First-principles data

crystal & system & functional & remark & result \\
\hline
silicon substituting for aluminum near the interface of amorphous Al₂O₃ on amorphous SiO₂ & 1.7 Å into the amorphous Al2O3 from interface 2, at a site bonded to 4 O & HISS & one site in one model; includes a wider rearrangement of the stack; not converged with the cell's size; an unsure charge correction; the same calculation in HSE06 missed its lab check & transition level above valence band of amorphous Al2O3 (+1/-1) 5.22 eV \\
As_Ga in the vicinity of the Al₂O₃/GaAs(001) (As-terminated) interface & 2.5 Å into the GaAs from interface 2, the lower As-terminated (001) face of GaAs against Al2O3, at a site bonded to 4 As & hybrid DFT (HSE06) & one site in one model; a metastable level; this method missed its lab check & transition level above valence band of amorphous Al2O3 (+1/0) 3.78 eV; transition level below conduction band of amorphous Al2O3 (+1/0) 1.66 eV \\